First-principles data

Calculations on [Ti(H3SiO4)2(OH)3(H2O)]⁻(aq) (octahedral, singlet, ligand bound by 2 O, protonated at O ×6; ligand, in any protonation state: silicate) with B3LYP-D4/C-PCM with no outer waters yield a O-H bond length of the most positive H of 0.970 Å, a zero-point energy of 419.9 kJ/mol and a coordination number of Ti of 6. With B3LYP-D4/C-PCM with no outer waters, we obtain for aqueous [MoO(C2O4)(OH)(H2O)2] (distorted octahedral, doublet, ligand bound by 2 carboxyl O; ligand, in any protonation state: oxalate) a O-H bond length of the most positive H of 0.974 Å, a zero-point energy of 242.8 kJ/mol and a coordination number of Mo of 6. Calculations on aqueous-phase [Fe(C6H9N3O2)(OH)(H2O)3]2+ (octahedral, sextet, ligand bound by 1 carboxyl O and 1 ring N, protonated at amine N and ring N; ligand, in any protonation state: L-histidinate) with B3LYP-D4/C-PCM with no outer waters yield a O-H bond length of the most positive H of 0.972 Å, a zero-point energy of 660.9 kJ/mol and a coordination number of Fe of 6. Calculations on the monocation [VO(C3H3O4)(C3H4O4)(OH)]⁺ in water solution (distorted octahedral, singlet, ligand bound by 4 carboxyl O, protonated at carboxyl O ×3; ligand, in any protonation state: malonate) with B3LYP-D4/C-PCM with no outer waters yield a O-H bond length of the most positive H of 0.980 Å, a zero-point energy of 429.6 kJ/mol and a coordination number of V of 6. With B3LYP-D4/C-PCM with no outer waters, we obtain for [ZnBr2(H2O)2](aq) (singlet tetrahedral complex) a O-H bond length of the most positive H of 0.973 Å, a zero-point energy of 132.5 kJ/mol and a coordination number of Zn of 4. Calculations on [WOF4(OH)]²⁻(aq) (octahedral, spin multiplicity 2) with B3LYP-D4/C-PCM with no outer waters yield a O-H bond length of the most positive H of 0.970 Å, a zero-point energy of 60.0 kJ/mol and a coordination number of W of 6. Calculations on aqueous [TaOF2(OH)2(H2O)]⁻ (distorted octahedral, singlet) with B3LYP-D4/C-PCM with no outer waters yield a O-H bond length of the most positive H of 0.971 Å, a zero-point energy of 145.2 kJ/mol and a coordination number of Ta of 6. Calculations on [Ru(C2H4NO2)(OH)(H2O)3](aq) (octahedral, singlet, ligand bound by 1 amine N and 1 carboxyl O; ligand, in any protonation state: glycinate) with B3LYP-D4/C-PCM with no outer waters yield a O-H bond length of the most positive H of 0.970 Å, a zero-point energy of 414.0 kJ/mol and a coordination number of Ru of 6.